Within rev-vdW-DF2//r2SCAN+rVV10, the reaction O-H* + MoCl5 → O-MoCl4* + HCl at a full inhibitor layer of acetylacetone (enol) (bound by Hacac + OH* → C5H7O2* + H2O; 3.3 per nm²) on amorphous HfO2 surface bearing 6.7 OH groups per nm² (lateral cell area: 1.19 nm²) (remark: not checked against measurements; from a constrained structure, not a true saddle; one patch of a glass that a learned potential made) is found to have a transition-state energy (relative to the separated reactants) of 0.25 eV and a shift of the transition-state energy by the inhibitor (inhibited less uninhibited surface, each at its best site) of 1.88 eV.